Computed values

| Compound | Symmetry | Theory | Result | observed |
|---|---|---|---|---|
| orthorhombic CsAgTe | Pmma | hybrid DFT (HSE06) | computed least direct gap 2.19 eV | - |
| orthorhombic Rb2TiO3 | Cmce | hybrid DFT (HSE06) | computed least direct gap 5.68 eV | - |
| Cd3Zn2TeSe4 | Cm | hybrid DFT (HSE06) | computed least direct gap 1.61 eV | - |
| chalcopyrite CdSnAs2 | - | hybrid DFT (HSE06) | computed least direct gap 0.27 eV | band gap 0.26 eV (chalcopyrite, 298 K) |
| RbPbBr3 | Cmcm | hybrid DFT (HSE06) | computed least direct gap 3.64 eV; computed band gap with spin-orbit coupling 2.75 eV | - |
| HgC2S2O6F6 | R-3 | HSE06+D3 | computed least direct gap 5.30 eV; computed band gap with spin-orbit coupling 5.24 eV; density 3.37 g/cm³; energy above competing phases 148 meV/atom | - |
| Ca3C3Br2 | Cmcm | hybrid DFT (HSE06) | computed least direct gap 2.06 eV; computed band gap with spin-orbit coupling 1.97 eV | - |
| tetragonal SrBi2Ta2O9 | - | hybrid DFT (HSE06) | computed least direct gap 4.02 eV; computed band gap with spin-orbit coupling 3.05 eV; density 8.94 g/cm³; energy above competing phases 29 meV/atom | SrBi2Ta2O9 (Cmc21): band gap 3.94 eV (photoconductivity), density 8.801 g/cm³ (from XRD lattice parameters) |